## orthorhombic RhPd5 (Cmmm)
DFT-r2SCAN results
electronic density of states near the Fermi level (within about 0.2 eV): 1.946 states/eV per atom

## tetragonal IrPt4Pd3 (I4/mmm)
DFT-HSE06 results
electronic density of states near the Fermi level (within about 0.2 eV): 1.061 states/eV per atom

## rhombohedral ZrTi3Te8 (R-3m), two-dimensional structure, 3L
HSE06+D3(BJ) results
remark: doubtful
electronic density of states near the Fermi level (within about 0.2 eV): 0.196 states/eV per atom

## L12 TaRh3(111) surface, thickness t = 4.4 Å
DFT-PBEsol results
electronic density of states near the Fermi level (within about 0.2 eV): 1.071 states/eV per atom

## rhombohedral PtPd2Au(11-20) surface (R-3m), thickness t = 11.1 Å
r2SCAN+SOC results
electronic density of states near the Fermi level (within about 0.2 eV): 1.306 states/eV per atom

## tetragonal PtNi8(100) surface (I4/mmm), thickness t = 7.5 Å
DFT-HSE06 results
remark: doubtful: the cells may be in different spin or electronic states, so their differences needn't come from the stated change
electronic density of states near the Fermi level (within about 0.2 eV): 0.259 states/eV per atom
spin polarisation in the vicinity of the Fermi level: 4.52 %
maximum spin magnetic moment on a single atom: 1.190 Bohr magnetons

## orthorhombic LaAlGe2 (Cmcm)
DFT (LDA) results
electronic density of states near the Fermi level (within about 0.2 eV): 0.387 states/eV per atom

## monoclinic Mg2Pd2In3 (C2/m)
MS1 results
electronic density of states near the Fermi level (within about 0.2 eV): 0.270 states/eV per atom

## BaPdGeSi2 (I4mm), (100) surface, 8.8 Å film
HSE12s results
remark: doubtful
electronic density of states near the Fermi level (within about 0.2 eV): 0.320 states/eV per atom

## millerite (nickel(II) sulfide) (R3m)
DFT-r2SCAN results
electronic density of states near the Fermi level (within about 0.2 eV): 0.479 states/eV per atom

## hexagonal Mg6Y2Zr (P6/mmm)
DFT (LDA) results
electronic density of states near the Fermi level (within about 0.2 eV): 0.966 states/eV per atom

## tetragonal La5Au(110) surface (P4/mmm), thickness t = 10.5 Å
DFT-r2SCAN results
electronic density of states near the Fermi level (within about 0.2 eV): 1.335 states/eV per atom

## α-VIr (Cmmm)
MS1 results
electronic density of states near the Fermi level (within about 0.2 eV): 0.470 states/eV per atom
mean carrier speed at the Fermi energy: 2.992 10⁵ m/s

## LaPtAuAl2, (100) slab, ~9 Å thick, indexed on the ordered crystal's axes
DFT-HSE06 results
electronic density of states near the Fermi level (within about 0.2 eV): 0.473 states/eV per atom

## tetragonal Ru2NiCu (P4/mmm)
DFT-r2SCAN results
electronic density of states near the Fermi level (within about 0.2 eV): 1.097 states/eV per atom
mean carrier speed at the Fermi energy: 3.406 10⁵ m/s

## Ba4Mg5Y, (110) slab, about 12 Å thick, orientation given in the ordered crystal's axes, with lanthanum in place of the outermost barium
vdW-DF2 results
electronic density of states near the Fermi level (within about 0.2 eV): 1.168 states/eV per atom